With SOGGA, we obtain for Sn$_{3}$Ag$_{6}$AuCu$_{2}$ (C2/m) (remark: doubtful: the cell and its end members may not have kept one structure) an alloy formation enthalpy from the P4/mmm parent compounds AuAg$_{2}$Sn and CuAg$_{2}$Sn of 5.729 meV per atom.